* Li4Ti3O8 (space group C2): r²SCAN formation energy -2.94 eV per atom
* Pr3ScBi5 (space group P63/mcm): r²SCAN bulk modulus 57 GPa
* LiMn2ScO6 (space group R3): r2SCAN+U volume 9.9 Å³ per atom
* YRhPtSnSi (space group P4/nmm): r²SCAN volume 18.7 Å³ per atom
* LiOH·H2O (space group Cm): HSE06 calculated band gap 6.81 eV
* TaFeBi (space group F-43m), spin-unpolarized: r2SCAN+rVV10 volume 18.1 Å³ per atom
* CsMgBi (space group P4/nmm): r2SCAN+rVV10 density 5.40 g/cm³, cohesive energy 2.36 eV/atom
* CaMoF3 (space group Pm-3m): r²SCAN (remark: the magnetic order is undecided) net magnetic moment 0.00 μB per atom